Computed values

r2SCAN + one-dimensional multiphonon theory with HSE06 coupling run on monoclinic hafnium(IV) oxide, Co-on-Hf substitution, net magnetization 4 μB (q = -1), 3 μB (q = -2) (remark: the host also self-traps holes; from an extrapolated curve; other routes probably dominate; depends on where the coupling is taken; such values missed their lab check badly, and real capture can be far faster) finished: σ_p(T = 300 K) for direct multiphonon capture of a hole at a defect of charge -2 = 3.4e-17 cm²